Calculated properties

With PBEsol ΔSCF on r2SCAN+rVV10 geometries, we obtain for a surface Ir atom (bonded to O and 9 Ir, and to Si of the adsorbate; 1.1 Å below the adsorbate-free surface's top heavy atom; one of 2 alike) beside reacted trisilylamine (split into H4NSi3 (on Ir and O) and 5 × H (on Ir)) on O-covered Ir(111) (0.25 ML, fcc sites, 2×2) (0.98 nm⁻² coverage) (remark: its lab check passed, but had no case like this; other products may be lower) an Ir 4f7/2 core-electron binding energy (CEBE) from EF on a scale anchored to one measured line of 60.72 eV and a XPS chemical shift of Ir 4f7/2 from the substrate component of -0.09 eV.